DFT results

crystal & case & theory & remark & average ECN of Ce & avg. bond length (Ce) [Å] & mean net atomic charge of Ce from Bader analysis [e] & average change in bond vectors far from the dopants [Å] \\
\hline
m-Hf0.5Zr0.5O2 (-111) slab in vacuum (P21/c, 6 cation layers) & Hf and Zr in alternate planes, bare, doped with 1 Ce for Hf per 44 Å² cell, dopants in the middle layers & r²SCAN+rVV10 & not checked against measurements & 6.7 & 2.246 & 2.39 & 0.01 \\
m-ZrO2 (-111) slab in vacuum (P21/c, 6 cation layers) & bare, 1 Ce replacing Zr per 44 Å² cell, dopants in the outermost cation layer of the film & r²SCAN+rVV10 & not checked against measurements & 5.3 & 2.230 & 2.37 & 0.00 \\